Relaxed structures from a DFT study of O on N's site next to Zr on Al's site in AlN (P63mc)

They can include metastable forms, forms that only their symmetry keeps from distorting, and reference structures, such as a clean host or a free molecule. Many lattices were held, and may come from another functional. Learned potentials proposed many of the starting structures, and made any amorphous part.

A supercell with the defect (79 Al, 79 N, 1 O and 1 Zr atoms, charge -2), relaxed in r2SCAN:
160
Lattice="-12.4285 0 0 6.2142 -5.3817 9.9579 -1.5536 13.4542 0" pbc="T T T"
Al -12.433 1.796 0.003
Al -9.333 1.799 0.019
Al -6.225 1.797 0.004
Al -3.112 1.799 0.001
Al -7.78 4.482 0
Al -4.664 4.492 0.008
Al -9.312 7.178 0.004
Al -6.213 7.176 0.003
Al -3.099 7.17 0
Al -1.526 9.838 0.047
Al -10.89 9.853 0.014
Al -7.773 9.862 0.01
Al -12.432 12.55 0.015
Al -9.333 12.551 0.019
N -10.891 4.436 1.823
N -0.07 7.099 1.752
N -10.879 -0.895 1.909
N -7.777 -0.902 1.914
N -4.659 -0.899 1.885
N -1.551 -0.91 1.882
N -9.327 1.802 1.912
N -6.218 1.785 1.903
N -3.109 1.793 1.901
N -0.003 1.788 1.898
N -7.765 4.456 1.885
N -4.661 4.481 1.906
N -1.564 4.467 1.889
N -9.253 7.184 1.884
N -6.195 7.168 1.894
N -3.111 7.165 1.899
N -1.507 9.825 1.94
N -10.891 9.864 1.897
N -7.763 9.868 1.901
N -4.653 9.857 1.893
Al -10.878 0.899 2.495
Al -7.778 0.898 2.495
Al -4.659 0.89 2.477
Al -1.552 0.886 2.475
Al -9.342 3.621 2.527
Al -6.212 3.577 2.49
Al -3.102 3.586 2.491
Al 0.002 3.589 2.481
Al -10.861 6.239 2.472
Al -7.74 6.24 2.472
Al -4.65 6.279 2.496
Al -1.543 6.271 2.465
Al -9.344 8.989 2.501
Al -6.214 8.963 2.482
Al -3.083 8.966 2.492
Al -10.891 11.645 2.499
Al -1.549 11.629 2.492
Al -7.764 11.659 2.485
Al -4.658 11.653 2.471
Al 0.1 8.815 2.641
O -11.162 7.559 3.64
N -6.189 -1.756 4.385
N -3.111 -1.787 4.382
N -9.344 -1.738 4.395
N -0.042 -1.736 4.394
N -7.755 0.888 4.392
N -4.639 0.907 4.381
N -1.555 0.921 4.379
N 1.545 0.906 4.393
N -9.283 3.528 4.416
N -6.169 3.556 4.387
N -3.079 3.614 4.389
N 0.013 3.598 4.377
N -7.6 6.176 4.351
N -4.609 6.287 4.394
N -1.497 6.317 4.378
N -6.219 8.968 4.389
N -3.134 8.987 4.4
N -9.315 9.181 4.383
N -0.122 9.145 4.55
Zr -9.489 7.063 4.808
Al 1.58 4.588 4.949
Al -7.766 -0.9 4.967
Al -4.649 -0.879 4.971
Al -1.575 -0.86 4.973
Al 1.527 -0.879 4.982
Al -9.319 1.773 4.988
Al -6.2 1.779 4.972
Al -3.095 1.822 4.967
Al 0.005 1.819 4.974
Al -7.735 4.426 4.973
Al -4.639 4.493 4.973
Al -1.509 4.523 4.975
Al -6.169 7.171 4.986
Al -3.064 7.194 4.981
Al 0.07 7.246 5.03
Al -7.749 9.91 4.988
Al -4.677 9.871 4.976
Al 1.505 9.937 5.008
Al -1.641 9.951 5.038
N -6.204 -3.575 6.886
N -3.123 -3.585 6.878
N 3.103 -3.567 6.915
N -0.06 -3.539 6.938
N -7.77 -0.906 6.863
N -4.66 -0.89 6.869
N -1.572 -0.877 6.875
N 1.539 -0.889 6.887
N -6.21 1.787 6.869
N -3.103 1.81 6.865
N -0.009 1.792 6.875
N 3.109 1.774 6.88
N 1.565 4.419 6.918
N -7.759 4.475 6.874
N -4.653 4.489 6.87
N -1.546 4.5 6.881
N -6.202 7.173 6.887
N -3.118 7.185 6.886
N -9.283 7.189 6.994
N -0.075 7.236 6.962
Al 1.528 6.276 7.329
Al -7.772 0.884 7.444
Al -6.217 -1.789 7.458
Al -3.112 -1.793 7.46
Al -0.022 -1.762 7.49
Al 3.101 -1.781 7.477
Al -4.649 0.904 7.454
Al -1.559 0.909 7.466
Al 1.549 0.906 7.47
Al -6.208 3.588 7.457
Al -3.1 3.6 7.465
Al 0.008 3.586 7.473
Al 3.115 3.574 7.476
Al -7.754 6.267 7.495
Al -4.658 6.278 7.475
Al -1.571 6.294 7.494
Al -6.222 8.966 7.476
Al -3.13 8.974 7.491
Al -0.035 9.012 7.477
Al 3.112 8.981 7.482
N -6.227 -1.797 9.345
N -3.106 -1.801 9.348
N -4.644 0.894 9.338
N 4.64 0.876 9.318
N -6.207 3.581 9.336
N 1.539 6.27 9.335
N -4.665 -4.488 9.376
N -1.571 -4.489 9.39
N 1.543 -4.464 9.386
N 4.658 -4.475 9.385
N -0.006 -1.782 9.383
N 3.098 -1.786 9.374
N -1.55 0.893 9.36
N 1.551 0.899 9.368
N -3.111 3.59 9.362
N -0.009 3.582 9.375
N 3.127 3.579 9.382
N -7.753 6.254 9.394
N -4.665 6.273 9.374
N -1.574 6.273 9.39
Al -4.667 -0.904 9.921
Al -6.231 1.777 9.896
Al 1.559 4.489 9.934
Al 0.004 7.172 9.925
Al 3.094 7.157 9.918
Al 4.658 -0.895 9.952
